Computed values

crystal; space group; system; functional; remark; result
bare ZrN(100); -; ordered monolayer of the thiol C6H6S (R-SH → RS* + ½ H2, R = phenyl), 3.82 molecules per nm², 2 per cell; optB88-vdW on rev-vdW-DF2 geometries; "this kind of calculation missed its lab check; such changes were mostly too negative; noisy by about 0.05 eV"; work function change upon coating 1.01 eV
zinc-blende InP; F-43m; C on P's site next to Si on In's site, in its lowest form at each charge; HSE06 hybrid DFT; -; "formation energy relative to the unstrained crystal at -1.5% hydrostatic volume strain, defect charge 0 -284 meV; formation energy relative to the unstrained crystal at +1.5% hydrostatic volume strain, defect charge 0 272 meV; formation energy relative to the unstrained crystal at -2% biaxial strain in the (001) plane, most stable orientation, defect charge 0 -349 meV; formation energy relative to the unstrained crystal at +2% biaxial strain in the (001) plane, most stable orientation, defect charge 0 339 meV; formation enthalpy change of the defect in charge state 0 with uniaxial loading along [110] to -1% strain, preferred orientation -95 meV; formation enthalpy change of the defect in charge state 0 with uniaxial loading along [110] to +1% strain, preferred orientation 75 meV"
Mg substituted on the Co sublattice at the Si-terminated CoSi2(111) ‖ Ru(0001) coincidence interface; -; 1 solute per 0.86 nm², 7:13 surface unit cell match, twist angle 5.2°, Ru strain 2% and 2%; RPBE; "the same calculation in r2SCAN missed its lab check; an idealized interface, with no sites tried inside the Ru; the conductor would break within itself first"; Rice-Wang change in cleavage work per impurity atom (negative when embrittling), impurity left on the Ru side of the cleaved interface -0.01 eV
sapphire (Al2O3); -; Si_Al–Si_Al center, charge +1, spin 1/2, about C1 symmetry, nucleus: O with 3 Al at 1.81 to 1.91 Å, 2.29 Å from the atom with the most spin; r2SCAN on HSE06 geometries; "this charge is never the stable one; in a test radical the isotropic part was over 25% off the all-electron value"; "¹⁷O hyperfine coupling (Axx + Ayy + Azz)/3 -111 MHz; anisotropic part b of the ¹⁷O hyperfine interaction (A∥ = a_iso + 2b) -13.0 MHz"
C; Fd-3m, no. 227; N_C–S_C center, charge 0, spin 1/2, about Cs symmetry, nucleus: C with 4 C at 1.51 to 1.55 Å, 3.95 Å from the atom with the most spin; HSE06 hybrid DFT; this charge is never the stable one; "A(¹³C) principal value (smallest in magnitude) 35.1 MHz; intermediate-magnitude principal value of the ¹³C hyperfine tensor 35.2 MHz; ¹³C hyperfine principal value Azz (largest in magnitude) 38.6 MHz; core spin-polarisation contribution to the ¹³C Fermi contact term -0.51 MHz"
reaction Hf(cyclo[CCHCHCHCH])Cp(NH)* → HfCp(NH)* + cyclo[CCHCHCHCH]* on Hf/N-terminated HfN(100); -; -; harmonic transition-state theory on r2SCAN+rVV10//rev-vdW-DF2; the same calculation in rev-vdW-DF2 missed its lab check on barriers; "decadic logarithm of the forward rate coefficient in s⁻¹ at 200 °C -0.7; decadic logarithm of the forward rate coefficient in s⁻¹ at 300 °C 1.6; decadic logarithm of the forward rate coefficient in s⁻¹ at 400 °C 3.2; log10 of the backward rate constant in site⁻¹ s⁻¹ at 300 °C and unit coverages 8.8"
bare (0001)-oriented cobalt surface; -; "Cl atom (in Cl4W; bonded to W, and to 2 Co of the surface; Cl-W 2.43 Å, Cl-surface Co 2.49 to 2.55 Å) of reacted WCl6 (split into Cl4W (on Co) and 2 × Cl (on Co)), surface concentration Γ = 1.19 nm⁻²"; r2SCAN ΔSCF on r2SCAN+rVV10 geometries; "not checked against measurements; other products may be lower"; "ΔBE(Cl 2p3/2) vs. Cl bonded to W in WCl6(g) (adsorbate-free surface work function Φ added) -1.60 eV; Cl 2p3/2 BE shift, initial-state part (adsorbate-free surface WF added, reference: Cl bonded to W in gas-phase WCl6) 0.65 eV; Cl 2p3/2 BE shift due to final-state effects, referenced to Cl bound to W in WCl6 vapor (WF of the adsorbate-free surface added to the BE) -2.25 eV"
Al1 Sb1; F-43m, no. 216; PKA on the Al sublattice, with 4 Sb neighbours, 144 atoms per supercell, T = 0 K; r2SCAN molecular dynamics; not checked against measurements; "⟨Ed⟩ for any residual damage over 6 randomly chosen directions 13.2 eV; lowest threshold displacement energy for any lasting damage, of 10 directions tried 7.24 eV; mean TDE for producing a Frenkel pair of any atom, not only the struck one, over 6 random directions 13.4 eV; lowest threshold displacement energy for a Frenkel pair, not necessarily of the struck atom, of 10 directions tried 7.24 eV"
Si(110), with one H on each top Si atom; -; ordered monolayer of the alkene C10H20 (Si-H* + R-CH=CH2 → Si-CH2CH2R*, R = octyl), 4.79 molecules per nm², 2 per cell; rev-vdW-DF2; not checked against measurements; "ΔE_rxn per molecule (vs uncoated surface + gas, negative if favourable) -1.92 eV; reaction energy per unit area relative to the uncoated surface and gas-phase molecules (negative = favorable) -9.2 eV/nm²"
HCN* → CN* + H* on Al-precovered Al/Co-terminated CoAl(110) (14.3 Al/nm²); -; 0.91 nm² of surface per periodic cell; rev-vdW-DF2; not checked against measurements; reaction energy E_rxn, non-interacting separate adsorbates 0.02 eV
Ge(110)–H (one H per surface Ge) after uptake of 1.5 O per nm²; -; removal of one surface atom as Ge(g), simulation cell with a 1.36 nm² cross-section parallel to the surface; rev-vdW-DF2//r2SCAN+rVV10; "not checked against measurements; an upper bound"; ΔE_rem (minimum over sites found, any ligands supplied by the surface) 5.23 eV
3C-SiC; F-43m; Fe on Si's site, net spin 4 μB at charge 0 and 5 μB at charge -1; r2SCAN meta-GGA; "from an extrapolated curve; such barriers missed their lab check, and real ones can be far lower"; classical barrier for hole capture at charge state -1 (configuration-coordinate diagram) 0.50 eV
wurtzite GaN; -; Mn_Ga–V_N center, charge -1, spin 2, about C1 symmetry, nucleus: Ga with 3 N at 1.97 to 2.02 Å, 2.76 Å from the atom with the most spin; HSE06 hybrid DFT; "may be spin-contaminated; the isotropic part lacks core polarization"; "⁶⁹Ga isotropic hyperfine coupling -404 MHz; axial hyperfine coupling constant b of ⁶⁹Ga (with A∥ = a + 2b) -11.5 MHz"
a-SiO2 with OH coverage of 4.1 nm⁻²; -; "O atom (in a molecule with no bond to the surface; bonded to H and Si; accepting an H bond from O, donating an H bond to O) of intact adsorbed SiMe3(OH), surface concentration Γ = 0.69 nm⁻²"; r2SCAN ΔSCF on r2SCAN+rVV10 geometries; "its lab check passed, but had no case like this; one small patch, and a learned potential made the glass; the surface is metastable, as it has a lower form"; "O 1s core ionization energy (relative to the vacuum level of the surface with no adsorbate, calibrated using one experimental peak) 537.80 eV; O 1s binding energy shift relative to the substrate peak -0.40 eV; O 1s BE shift from the substrate line (initial-state part only) -0.61 eV; final-state (screening) contribution to the O 1s binding energy shift from the substrate line 0.21 eV"
vertically stacked bilayer of ZrSSe over ZrSe2 (ZrSSe ordered Se-Zr-S from below) in AbC BcA stacking; -; stacking written from the bottom layer up, anion sites capitalized, lattice mismatch fully accommodated by strain; rev-vdW-DF2 with spin-orbit coupling; "not checked against measurements; rough, as the gap is nearly or fully closed"; "valence band edge Ev at the zone centre relative to the vacuum above the top surface -5.468 eV; layer 1 character of the valence-band maximum (bottom layer = 1) 99 %; layer 2 character of the valence-band maximum (bottom layer = 1) 1 %; CBM energy at the M point referenced to the top-surface vacuum level -5.392 eV; share of the CBM partial charge density in layer 1 from the bottom 54 %; share of the CBM partial charge density in layer 2 from the bottom 46 %"
organosilica glass (SiCOH) with equimolar CH3 and Si (model composition Si22C22O33H66); -; reaction Si-CH3 + CH3OH → Si-OCH3 + CH4 of one molecule with one Si-CH3 bond, unreacted molecule next to one representative bond, d(Si–C) = 1.84 Å, attacked Si bound to 3 O + 1 C, leaving C to 3 H + 1 Si, angles to the bond at C = 110°, 111°, 113°; r2SCAN+rVV10; the glass is a bond-switching model; "Bader charge on the attacked Si atom 3.15 e; net Bader charge on the departing C -0.76 e; net Bader charge on the reacting molecule's O -1.18 e; AIM charge on the hydrogen atom being transferred 0.62 e"
SiH3(NiPr2) adsorbed on hydroxylated β-Ga2O3(010), with 5.8 terminal OH and 5.8 bridging OH per nm²; -; coverage 0.73 per nm², intact; r2SCAN+rVV10; -; "Bader charge on the adsorbate (net, positive for electron loss) 0.06 e; vacuum level shift upon adsorption -0.44 eV"
bare m-ZrO2(-111) surface; -; "surface Zr atom (bonded to 6 O, and to N of the adsorbate; 1.1 Å below the adsorbate-free surface's top heavy atom) beside intact adsorbed NH3, surface concentration Γ = 0.75 nm⁻²"; PBEsol ΔSCF on r2SCAN+rVV10 geometries; "its lab check passed, but had no case like this; less sure for a transition metal in a compound"; Zr 3d5/2 binding energy shift relative to the substrate peak 0.16 eV
6-cation-layer (0001) free-standing slab of La2O3 in the hexagonal P-3m1 phase; -; surface-doped with 1 Al for La per 53 Å² cell (outermost cation layer), 2×2, clean, cell for indices 3.9 × 3.9 × 6.1 Å; r2SCAN+rVV10; "not checked against measurements; includes a lasting rearrangement of the host"; "average ECN of Al 4.0; average Al bond length 1.806 Å; average Bader charge on the aluminum atoms 2.46 e; average change in bond vectors far from the dopants 0.03 Å"
H in place of one Al atom 2.7 Å below the Al-terminated γ-TiAl(110) surface; -; indices of the four-atom cell, H sits at the side of the vacancy, whose formation is included; RPBE on rescaled rev-vdW-DF2 geometries; the same calculation in rev-vdW-DF2 missed its lab check on pure metals; "substitution energy E_sub, H on Al site, μ_H = ½ μ(H2, gas), μ_Al = μ(bulk Al) 2.19 eV; segregation energy ΔE_seg referenced to a like site 5.5 Å beneath the surface (negative values favour this site) 0.08 eV"
Ge4SeS3; P-1; N on S's site, an ordered alloy, on the 2i site with 3 Ge neighbours at a mean 2.44 Å; r2SCAN+rVV10; -; Bader charge on N for defect charge state q = -1 -1.55 e
bare rutile GeO2(110); -; ordered monolayer of the phosphonic acid C18H39O3P (R-PO(OH)2 → RPO3H* + H*, R = octadecyl, H* on a surface anion), 2.8 molecules per nm², 1 per cell; rev-vdW-DF2; "this kind of calculation missed its lab check; sensitive to the slab's thickness; such tilts were far too large"; angle between the chain axis and the surface normal 60 °
interstitial H near the interface of SiO2 on relaxed Si0.5Ge0.5(001); -; 1.0 Å past interface 2 into the amorphous SiO2, for q = +1 bound to 1 Ge + 1 Si, for q = -1 bound to 1 Si; TASK; "one site in one model; the same calculation in HSE06 missed its lab check"; thermodynamic charge-state transition energy (+1/-1) from the valence band top of Si0.5Ge0.5 0.41 eV
bond scission in Al(CH3)3* to give Al(CH3)2* and CH3* on Al-terminated Al3Ta(110) with a pre-existing Br adlayer of 7.2 atoms per nm²; -; 1.4 nm² of surface per periodic cell; harmonic transition-state theory on r2SCAN+rVV10//rev-vdW-DF2; "the same calculation in rev-vdW-DF2 missed its lab check on clean surfaces' barriers; the surface itself rearranges; the layer rearranges into a lower form than its reference; the layer has a lower arrangement that the search missed; counts from the reactant's rearranged layer; may include a further rebuilding of the surface"; "decadic logarithm of the forward rate coefficient in s⁻¹ at 200 °C 5.3; decadic logarithm of the forward rate coefficient in s⁻¹ at 300 °C 6.3; decadic logarithm of the forward rate coefficient in s⁻¹ at 400 °C 7.1"